With r2SCAN+rVV10, we obtain for a free-standing (111) film of 6 cation layers cut from polar orthorhombic (Pca21) HfO2 (polar axis c, 1×2 cell, with 2 × (OH⁻ added on the positive face and H⁺ added on the negative face) per 90 Å² cell) (remark: not checked against measurements; sensitive to the arrangement of H) a difference in vacuum energy level, positively poled face minus negatively poled face of 0.37 eV and an ionisation energy minus that of the adsorbate-free film (taken from the bulk valence band edge, mean of both sides) of -0.73 eV.
Calculations on a free-standing (100) film of 6 cation layers cut from polar orthorhombic (Pca21) Hf0.5Zr0.5O2 (polar axis c, Hf and Zr in alternate planes, with 1 NH3 taken up on each face per 26 Å² cell) with r2SCAN on r2SCAN+rVV10 geometries (remark: not checked against measurements; sensitive to the arrangement of H) yield a difference in vacuum energy level, positively poled face minus negatively poled face of -0.23 eV.
Calculations on a freestanding ZrO$_2$ membrane with (011) faces and 8 cation layers, derived from the polar oIII polymorph (Pca2_1) (P ∥ c, OH⁻(ads) on the P+ face and H⁺(ads) on the P− face, 2 of each per 38 Å² cell) with r2SCAN+rVV10 (remark: not checked against measurements; sensitive to the arrangement of H) yield a difference in vacuum energy level, positively poled face minus negatively poled face of 0.56 eV.